Calculated properties

- spinel magnesium scandium sulfide, H interstitial: r2SCAN, against HSE06's band edges H$_{i}$ donor level below the CBM 0.51 eV, E$_{A}$ − E$_{V}$ 2.12 eV, energy separation between the deepest defect level and the nearest band edge 0.51 eV
- TaNbV2O10 in P21/c, interstitial H: r2SCAN+rVV10, against HSE06's band edges H$_{i}$ donor level below the CBM 0.19 eV, energy separation between the deepest defect level and the nearest band edge 0.19 eV
- GeO(SO$_{4}$) in C2/c, H interstitial: r2SCAN, against HSE06's band edges H$_{i}$ donor level below the CBM 1.24 eV, E$_{A}$ − E$_{V}$ 5.56 eV, energy separation between the deepest defect level and the nearest band edge 1.24 eV
- Na3InCl6 in P21/c, interstitial H: r2SCAN+rVV10, against HSE06's band edges H$_{i}$ donor level below the CBM 1.41 eV, E$_{A}$ − E$_{V}$ 3.78 eV, energy separation between the deepest defect level and the nearest band edge 1.41 eV